Computed values

crystal  symmetry  system  method  remark  result
adsorbate-free Cu(111) surface  -  ordered monolayer of the phosphonic acid C10H6F17O3P (R-PO(OH)2 → RPO3H* + ½ H2, R = 1H,1H,2H,2H-perfluorodecyl), molecules packed at 2.6 per nm², 1 to a cell  r²SCAN+rVV10 on rev-vdW-DF2 geometries  not checked against measurements  reaction energy per molecule (from the uncoated surface and the gas, negative if favourable) -1.86 eV; work function of the uncoated surface 4.97 eV
HCl/β-Mo2N(001) (clean surface)  -  undissociated, 0.69 molecules/nm²  r²SCAN+rVV10  the surface is metastable, as it has a lower form; at best metastable, as a reacted form is lower in r2SCAN+rVV10  shortest bond from adsorbate Cl to surface Mo 2.72 Å; largest change in Cl-H bond length on adsorption 0.018 Å
h-boron nitride  P6_3/mmc  H_{i}-H_{i} complex, at the measured lattice, charge -1, spin 1/2, about C2h symmetry, nucleus: N with 3 B at 1.43 to 1.50 Å, 2.14 Å from the atom with the most spin, mean of 2 alike  DD-PBE0 on HSE06 geometries  this charge is never the stable one  isotropic ¹⁴N hyperfine coupling a -0.73 MHz; axial ¹⁴N hyperfine coupling b (A∥ = a + 2b) 0.86 MHz; quadrupole coupling eQVzz/h of ¹⁴N -0.54 MHz; net spin on the atom (in its Voronoi cell) 0.010 electrons
In2IrBa  Cmcm  structure optimized with r2SCAN, axes chosen so that b > c > a  r²SCAN+SOC + Boltzmann transport with a constant mean free path  the same calculation in r2SCAN missed its lab check; so anisotropic that a polycrystal's value can lie far from the mean  apparent carrier density from the size of the mean Hall coefficient at 295 K 3.02 ×10²² cm⁻³; Hall mobility at 295 K per nm of mean free path 0.900 cm²/(V s)
Mo(110) with a terrace Br coverage of 0.9 nm⁻²  -  etch step *MoBr2 + *Br → MoBr3(g) (the Mo is an adatom, and takes Br from the terrace), cell area 1.12 nm²  rev-vdW-DF2//r²SCAN+rVV10  not checked against measurements; other bonds change too  reaction energy (to the adsorbed products, before desorption) 0.55 eV
V_O with added S near the a-Al2O3/a-In3GaZn2O8 interface  -  0.4 Å from interface 1 on the amorphous In3GaZn2O8 side  HSE06 hybrid DFT  one site in one model; the glass itself may hold the carrier; the passivant doesn't stay bonded at the defect; includes a wider rearrangement of the stack; an unsure charge correction; this method missed its lab check  transition level above valence band of amorphous In3GaZn2O8 (+4/+2) 2.04 eV; transition level above valence band of amorphous In3GaZn2O8 (+4/0) 2.04 eV
reaction Rh(MeCp)* → Rh* + (MeCp)* on Rh(211)  -  -  harmonic transition-state theory on optB88-vdW//rev-vdW-DF2  the same calculation in rev-vdW-DF2 missed its lab check on barriers  log10 of the forward rate constant in s⁻¹ (200 °C) 7.5; log10 of the forward rate constant in s⁻¹ (300 °C) 8.3; log10 of the forward rate constant in s⁻¹ (400 °C) 9.0; log10 of the backward rate constant in s⁻¹ (300 °C, per site at unit coverages) 9.1
O loss from CH3C(O)2CHC(CH3)O* to give acac* + O* on Co(0001)  -  acac: acetylacetonate  harmonic transition-state theory on RPBE//rev-vdW-DF2  -  log10 of the forward rate constant in s⁻¹ (200 °C) 11.9; log10 of the forward rate constant in s⁻¹ (300 °C) 12.1; log10 of the forward rate constant in s⁻¹ (400 °C) 12.2; log10 of the backward rate constant in s⁻¹ (300 °C, per site at unit coverages) 5.1